Crystal	Symmetry	Case	Functional	Remark	Result
(1 1 0)-oriented Au2 Ga1 Mn1 surface	Fm-3m	d_slab = 6.7 Å	HSE06 hybrid DFT	-	magnetic moment 1.14 μB/atom
(0 0 1)-oriented Al2 Ge1 La8 surface	C2/m	d_slab = 13.4 Å	GGA-PBEsol	-	work function 2.85 eV
La3 Ni1 Si3	Imm2	-	SevenNet-l3i5 (machine-learned potential)	-	volume 23.6 Å³/atom
Ti4GaGeN2	P-6m2	(11-20) surface, 4.5 Å film	r2SCAN meta-GGA	-	work function 3.40 eV
G-phase Ti6Co7Al16	-	-	GGA-PBEsol	-	density of states within about 0.4 eV of the Fermi level 0.744 states/eV per atom
In1 Mg5 Zn2	Fmmm	neutral interstitial oxygen atom (O_{i}), calculated in a cell of 32 atoms	r2SCAN meta-GGA	-	largest shift of a host atom 0.209 Å
(1 1 0)-oriented Pt1 Rh1 Sc1 Zn1 surface	F-43m	d_slab = 8.8 Å	r2SCAN meta-GGA	-	work function 4.25 eV
Sr2NbN3	C2/c	Hf substituting for Nb, 1 in 4	r2SCAN+D3(BJ)-ATM	-	net spin moment of the cell 1 μB; largest spin moment on one atom 0.507 μB
MgMoF6	C2/m	O substituting for F (site 1 of 2), 1 in 24	r2SCAN+D3(BJ)	-	substitution energy 0.52 eV
Br6 Li1 Rb2 V1	P-3m1	neutral native lithium interstitial (Li_{i}), calculated in a cell of 30 atoms	r2SCAN meta-GGA	doubtful: the cells may be in different spin or electronic states, so their differences needn't come from the stated change	density of states within about 0.4 eV of the Fermi level 0.172 states/eV per atom
Zr2WTi2C5	R-3m	Si substituting for C (next to 6 Ti), 1 in 20	GGA-PBEsol	-	substitution energy 2.40 eV
Cs3 F1 O4 S1	P-43m	neutral interstitial hydrogen atom (H_{i}), calculated in a cell of 36 atoms	r2SCAN+rVV10	doubtful: differences from other cells or methods may come from unequal k-meshes, smearings or other settings	largest spin moment on one atom 0.770 μB
Hf1 O10 Se2 Ti1 Zr2	Cm	-	EV93	doubtful	electron effective mass 4.87 m_e
(1 1 0)-oriented O4 W1 Zr1 surface	I4_1/amd	d_slab = 5.2 Å	MS0	-	work function 3.24 eV
Mg3Y3CuSi2	P-62m	neutral Cu-on-Y antisite, 27-atom cell	r2SCAN meta-GGA	-	mean outward shift of the defect site's first shell of neighbours -0.032 Å; largest shift of a host atom 0.200 Å
Al5 Cu1 Ti1	R3m	substitutional manganese impurity at the titanium site (Mn_{Ti}), 1 in every 4 substituted	GGA-PBEsol	-	substitution energy 0.32 eV